Calculated properties

the reaction BHBr* → BBr* + H* on Mo(321) | rev-vdW-DF2 (remark: not checked against measurements) | ΔE of reaction with adsorbates at infinite separation: -0.71 eV
reaction Co(acac)3* + H* → Co(acac)2* + Hacac* on Si-terminated CoSi2(111), Hacac: acetylacetone (enol), acac: acetylacetonate | rev-vdW-DF2 (remark: this method puts whole depositions too far uphill) | ΔE of reaction with adsorbates at infinite separation: -0.86 eV
surface reaction CH3C(CH3)C(CH3)CH3_ads → CH3C(CH2)C(CH3)CH3_ads + H_ads on single-crystal Ru(10-15) | RPBE//rev-vdW-DF2 (remark: not checked against measurements) | ΔE of reaction with adsorbates at infinite separation: -0.50 eV
surface reaction SiHF3_ads → SiHF2_ads + F_ads on single-crystal Ir(111) | optB88-vdW//rev-vdW-DF2 (remark: not checked against measurements) | ΔE of reaction with adsorbates at infinite separation: 0.67 eV
splitting of surface-bound CCCC into 2 surface-bound C2 fragments on aluminum-terminated Al3Ta(110) | rev-vdW-DF2 (remark: not checked against measurements) | ΔE of reaction with adsorbates at infinite separation: 0.44 eV
amorphous SiO2 of low density, reaction Si-O + HF → Si-F + H-O of one molecule with one Si-O bond, at one 1.61 Å bond picked for a low transition state, with the attacked Si bonded to 4 O, and the leaving O to 2 Si at an angle of 125° to the bond | PBE0-D3(BJ) on r2SCAN+rVV10 geometries (remark: the same calculation in r2SCAN+rVV10 missed its lab check on reaction energies; the glass is a bond-switching model) | reaction energy relative to the gas-phase molecule and the pristine glass (negative = exothermic): -0.30 eV
surface reaction SiHCl_ads → SiH_ads + Cl_ads on single-crystal Rh(111) | optB88-vdW//rev-vdW-DF2 (remark: not checked against measurements) | ΔE of reaction with adsorbates at infinite separation: -0.43 eV
W(110) (clean surface), reaction AlMe2(OiPr) → AlC4H10O* + CH3* (AlMe2(OiPr) = isopropoxodimethylaluminium) at a full inhibitor layer of aniline (bound by aniline → C6H6N* + ½ H2; 2.0 per nm²), less one molecule per cell,, lateral cell area: 1.48 nm² | rev-vdW-DF2//r2SCAN+rVV10 (remark: not checked against measurements) | ΔEr for forming the adsorbed products from the non-interacting reactants: -2.77 eV